compound; space group; theory; result
B₂LaOs₂; Fddd; r2SCAN meta-GGA; "n(La 5d) per atom summed over filled states 2.0; barycentre of the filled part of the La 5d band referenced to the Fermi energy -2.87 eV; n(La 4f) per atom summed over filled states 0.2; barycentre of the filled part of the La 4f band referenced to the Fermi energy -1.66 eV; n(Os 5d) per atom summed over filled states 6.9; barycentre of the filled part of the Os 5d band referenced to the Fermi energy -2.76 eV"
TiCr5P3; P21/m; r2SCAN meta-GGA; "n(Ti 3d) per atom summed over filled states 2.9; barycentre of the filled part of the Ti 3d band referenced to the Fermi energy -2.12 eV; n(Cr 3d) per atom summed over filled states 5.2; barycentre of the filled part of the Cr 3d band referenced to the Fermi energy -2.35 eV; n(P 3p) per atom summed over filled states 3.7; barycentre of the filled part of the P 3p band referenced to the Fermi energy -5.04 eV"
CInNSc₃; P3̄m1; r2SCAN meta-GGA; "n(Sc 3d) per atom summed over filled states 1.6; barycentre of the filled part of the Sc 3d band referenced to the Fermi energy -2.15 eV; n(In 5s) per atom summed over filled states 1.2; barycentre of the filled part of the In 5s band referenced to the Fermi energy -4.97 eV; n(In 5p) per atom summed over filled states 2.3; barycentre of the filled part of the In 5p band referenced to the Fermi energy -2.09 eV"
GaH₂PuRu; Cmcm; r2SCAN meta-GGA; "n(Ga 4s) per atom summed over filled states 1.0; barycentre of the filled part of the Ga 4s band referenced to the Fermi energy -6.68 eV; n(Ga 4p) per atom summed over filled states 1.8; barycentre of the filled part of the Ga 4p band referenced to the Fermi energy -2.70 eV; n(H 1s) per atom summed over filled states 1.0; barycentre of the filled part of the H 1s band referenced to the Fermi energy -5.70 eV"
Cl₅HK₂Sn; Cmc2₁; r2SCAN+rVV10; "n(K 3p) per atom summed over filled states 6.0; occupied K 3p band center relative to the valence band maximum -12.66 eV; n(Sn 5s) per atom summed over filled states 2.0; occupied Sn 5s band center relative to the valence band maximum -4.54 eV; n(Sn 5p) per atom summed over filled states 1.3; n(H 1s) per atom summed over filled states 0.4"
Al₅CuRh₄; P4/mmm; r2SCAN meta-GGA; "n(Rh 4d) per atom summed over filled states 8.5; barycentre of the filled part of the Rh 4d band referenced to the Fermi energy -3.51 eV; n(Cu 3d) per atom summed over filled states 9.7; barycentre of the filled part of the Cu 3d band referenced to the Fermi energy -4.11 eV; n(Al 3p) per atom summed over filled states 2.1; barycentre of the filled part of the Al 3p band referenced to the Fermi energy -4.73 eV"
K₂O₅S₂; P2₁/m; r2SCAN meta-GGA; "n(K 3p) per atom summed over filled states 6.0; occupied K 3p band center relative to the valence band maximum -12.26 eV; n(S 3p) per atom summed over filled states 2.1; occupied S 3p band center relative to the valence band maximum -5.99 eV; n(O 2p) per atom summed over filled states 4.8; occupied O 2p band center relative to the valence band maximum -3.72 eV"
cubic F₁₀KY₃; -; r2SCAN meta-GGA; "n(K 3p) per atom summed over filled states 6.0; occupied K 3p band center relative to the valence band maximum -9.28 eV; n(Y 4d) per atom summed over filled states 0.9; occupied Y 4d band center relative to the valence band maximum -2.19 eV; n(F 2p) per atom summed over filled states 5.6; occupied F 2p band center relative to the valence band maximum -1.37 eV"
Sm(NO₃)₃·6H₂O; P1̄; r2SCAN+rVV10; "n(O 2p) per atom summed over filled states 4.7; occupied O 2p band center relative to the valence band maximum -3.19 eV"
FeMg₃₀MnO₃₂; P4/mmm; r2SCAN+U; "n(Mn 3d) per atom summed over filled states 5.2; occupied Mn 3d band center relative to the valence band maximum -2.77 eV; n(Fe 3d) per atom summed over filled states 6.2; occupied Fe 3d band center relative to the valence band maximum -3.27 eV; n(O 2p) per atom summed over filled states 5.5; occupied O 2p band center relative to the valence band maximum -3.91 eV"
Y2TiPt3Ga4; P-4m2; r2SCAN meta-GGA; "n(Ga 4s) per atom summed over filled states 1.1; barycentre of the filled part of the Ga 4s band referenced to the Fermi energy -6.94 eV; n(Ga 4p) per atom summed over filled states 2.3; barycentre of the filled part of the Ga 4p band referenced to the Fermi energy -3.17 eV"
Al₂CaZn₄; I4/mmm; r2SCAN meta-GGA; "n(Zn 3d) per atom summed over filled states 10; barycentre of the filled part of the Zn 3d band referenced to the Fermi energy -8.05 eV; n(Al 3p) per atom summed over filled states 3.1; barycentre of the filled part of the Al 3p band referenced to the Fermi energy -4.21 eV"
Al₆CoGe₂; P6̄2m; r2SCAN meta-GGA; "n(Ge 4p) per atom summed over filled states 3.1; barycentre of the filled part of the Ge 4p band referenced to the Fermi energy -3.80 eV"
Ga₂GeSr; Pnma; r2SCAN meta-GGA; "n(Ge 4p) per atom summed over filled states 2.8; barycentre of the filled part of the Ge 4p band referenced to the Fermi energy -3.42 eV"
Co₂CrO₂₄P₆V₃; P1; r2SCAN+U; "n(P 3p) per atom summed over filled states 1.0; occupied P 3p band center relative to the valence band maximum -7.00 eV; n(O 2p) per atom summed over filled states 5.0; occupied O 2p band center relative to the valence band maximum -4.80 eV"
ThMn12-type Fe₁₂Zr; -; r2SCAN meta-GGA; "n(Zr 4d) per atom summed over filled states 3.1; barycentre of the filled part of the Zr 4d band referenced to the Fermi energy -2.38 eV; n(Fe 3d) per atom summed over filled states 6.8; barycentre of the filled part of the Fe 3d band referenced to the Fermi energy -2.49 eV"